Calculated properties

* ordered ZnGe0.5Si0.5N2 in P21, Co_Zn defect, crystallographic site 2a located at 0.08, 0, 0.37: r2SCAN with HSE06 band edges N_unpaired (q = +1) 4, N_unpaired (q = 0) 3, N_unpaired (q = -1) 2
* TlScMo2O8 in P-3m1, (10-10) face, terminated by O (out of MoO2), with MoO (out of MoO2) and 2 O beneath, from the bulk band edges: HSE06 ionisation energy 9.85 eV
* Pd2Si in P4/nmm, (100) face, terminated by half a plane of Pd2Si, with Pd2Si beneath: r2SCAN surface energy per unit area 1.38 J/m2
* Ba2CaAl2P4 in C2/m, Si on Al's site: HSE06 (0/+1) level relative to the valence band maximum 1.00 eV, (0/+1) level's depth below the conduction band minimum 0.02 eV
* BaAlSiH in P3m1, (10-10) surface, ending in AlH over Si, from the bulk band edges: r2SCAN conduction band minimum below the vacuum level 4.73 eV
* AlN, Ni_Al defect, growth conditions giving the lowest defect formation energy: r2SCAN with HSE06 band edges formation energy E_f of the defect with charge +3 for a Fermi level at the top of the valence band 2.46 eV, formation energy E_f of the defect with charge +2 for a Fermi level at the top of the valence band 1.97 eV, formation energy E_f of the defect with charge +1 for a Fermi level at the top of the valence band 2.07 eV, formation energy E_f of the defect with charge 0 for a Fermi level at the top of the valence band 2.85 eV, formation energy E_f of the defect with charge -1 for a Fermi level at the top of the valence band 5.53 eV, formation energy E_f of the defect with charge -2 for a Fermi level at the top of the valence band 10.34 eV
* HgGa4As4S in R3m, (01-120) face, S-terminated, with HgGa4As4 beneath and, on the other side, HgGa4As4-terminated, with S beneath: r2SCAN γ_avg 0.64 J/m2, half the trace of the mean surface stress tensor (tensile positive) 0.5 N/m
* wurtzite CdS in P63mc, S_i defect, growth conditions giving the lowest defect formation energy: r2SCAN+rVV10 with HSE06 band edges ΔHf (EF = E_VBM + Eg/2) 1.47 eV
* Ca6Al7O16 in I-43d, neutral V_Ca defect, Ca-rich: r2SCAN formation energy before geometry optimization 3.65 eV
* (GdxY1−x)2Ti2O7 (x = 0.75) in Fd-3m, random substitutional alloy: r2SCAN enthalpy of formation -3.60 eV per atom
* La11V4O26 in P-1, (010) surface, ending in O over O and O: r2SCAN surface energy per unit area 0.53 J/m2
* C18H30CdN4O6S2 in P-1, (110) face, terminated by H (out of C3H), with H, H (out of CNH), C (out of CH), H, half a plane of H, H (out of CH), CN (out of CNH), CH, 2 H, OH3, 3 C (out of C3H) and C beneath, from the bulk band edges: r2SCAN+rVV10 conduction band minimum below the vacuum level 2.20 eV